We ran WC on Zr2C [No. 164] (cell parameters taken from Ti2C) and found that its DOS near EF (about ±0.2 eV) is 0.718 states/eV per atom and its average Fermi velocity is 3.803 10⁵ m/s.
We ran OFR2 on Hf2C [No. 164] and found that its DOS near EF (about ±0.2 eV) is 0.656 states/eV per atom and its average Fermi velocity is 3.447 10⁵ m/s.
When Ir3Co4 [Immm] (at 9 GPa) is calculated with PBEsol+SOC, the DOS near EF (about ±0.2 eV) is 1.280 states/eV per atom, the maximum site-projected spin moment is 0.959 μB and the maximum absolute local orbital moment is 0.061 μB.
When Y3Ru2Zn4 [No. 12] ((001) in-plane biaxial strain of +3%) is calculated with PBEsol, the DOS near EF (about ±0.2 eV) is 0.596 states/eV per atom, the energy difference ΔE with respect to the unstrained lattice is 12.94 meV atom⁻¹ and the direction-averaged in-plane stress σip (positive for tension) is 3.725 GPa.
When Ga3BN3As [No. 8] (pressure: 9 GPa) is calculated with PBEsol, the DOS near EF (about ±0.2 eV) is 0.205 states/eV per atom.
We ran HSE06 on Ca4Ir2Rh2AlGa [C2] and found that its DOS near EF (about ±0.2 eV) is 0.296 states/eV per atom.
When VCr5Sn2 [No. 115] (cell parameters taken from VMo5Sn2) is calculated with r2SCAN (remark: doubtful), the DOS near EF (about ±0.2 eV) is 0.671 states/eV per atom, the spin polarization around the Fermi energy is -6.82 % and the maximum site-projected spin moment is 3.218 μB.
We ran r²SCAN+rVV10+SOC on NbS [No. 187] ((10-10) in-plane biaxial strain of +2%) and found that its DOS near EF (about ±0.2 eV) is 0.619 states/eV per atom, its average Fermi velocity is 5.748 10⁵ m/s, its energy difference ΔE with respect to the unstrained lattice is 14.22 meV atom⁻¹ and its direction-averaged in-plane stress σip (positive for tension) is 7.121 GPa.
When Pd8In [I4/mmm] is calculated with PBEsol, the DOS near EF (about ±0.2 eV) is 1.143 states/eV per atom.
We ran r2SCAN on infinite-layer YNiO2 and found that its DOS near EF (about ±0.2 eV) is 0.138 states/eV per atom and its spin polarization around the Fermi energy is 40.68 %.
When RuNiCu [No. 44] (pressure: 10 GPa) is calculated with rev-vdW-DF2, the DOS near EF (about ±0.2 eV) is 1.458 states/eV per atom and the average Fermi velocity is 2.100 10⁵ m/s.
We ran r2SCAN on HgZr2Mo [No. 123] (cell parameters taken from MgZr2Mo) and found that its DOS near EF (about ±0.2 eV) is 0.779 states/eV per atom and its average Fermi velocity is 3.799 10⁵ m/s.
When MnN2Se2 [No. 164] is calculated with vdW-DF2, the DOS near EF (about ±0.2 eV) is 0.256 states/eV per atom, the spin polarization around the Fermi energy is -49.44 % and the maximum site-projected spin moment is 2.815 μB.
We ran HSE06 on CuGa2S4 [No. 164] (cell parameters taken from CrGa2S4) and found that its DOS near EF (about ±0.2 eV) is 0.357 states/eV per atom.
When In2Te [No. 42] (shear strain of +5.4% between the [100] and [010] directions) is calculated with PBEsol, the DOS near EF (about ±0.2 eV) is 0.379 states/eV per atom, the average Fermi velocity is 7.777 10⁵ m/s, the energy difference ΔE with respect to the unstrained lattice is 7.470 meV atom⁻¹ and the shearing stress is 1.447 GPa.
When LiMoPO [No. 51] ((100) in-plane biaxial strain of -2.4%) is calculated with PBEsol (remark: doubtful: the k-mesh, or the interpolation on it, may be too coarse), the DOS near EF (about ±0.2 eV) is 0.630 states/eV per atom.
When Fe5Co2 [C2/m] (+3% uniaxial strain along [010]) is calculated with r2SCAN, the DOS near EF (about ±0.2 eV) is 0.352 states/eV per atom, the spin polarization around the Fermi energy is -28.08 % and the maximum site-projected spin moment is 2.755 μB.
We ran PBEsol on Ba2PtNi3 [No. 166] ([0001] axis strained by +2%, remaining dimensions unchanged) and found that its DOS near EF (about ±0.2 eV) is 0.533 states/eV per atom, its energy difference ΔE with respect to the unstrained lattice is 3.155 meV atom⁻¹ and its uniaxial tensile stress (negative in compression) is 2.646 GPa.
When IrPt5 [No. 12] (pressure: 8 GPa) is calculated with HSE12, the DOS near EF (about ±0.2 eV) is 0.819 states/eV per atom.
When ScNiGa [No. 189] is calculated with LDA, the DOS near EF (about ±0.2 eV) is 0.744 states/eV per atom.
We ran PBEsol on Hf2CAs [P63/mmc] and found that its DOS near EF (about ±0.2 eV) is 0.567 states/eV per atom, its Hill-averaged shear modulus GH is 98.29 GPa, its Hill Young's modulus EH is 249.7 GPa, its C11 is 258.9 GPa, its C12 is 115.5 GPa and its C13 is 145.5 GPa.
When MoCo4Ni3 [No. 139] (pressure: 6 GPa) is calculated with PBEsol, the DOS near EF (about ±0.2 eV) is 1.070 states/eV per atom, the spin polarization around the Fermi energy is -40.93 % and the maximum site-projected spin moment is 0.918 μB.
We ran r2SCAN on TiW5Ge2 [No. 115] (pressure: 12 GPa) and found that its DOS near EF (about ±0.2 eV) is 0.387 states/eV per atom.
When Mg4Pt2GaPb [No. 187] is calculated with LAK, the DOS near EF (about ±0.2 eV) is 0.185 states/eV per atom.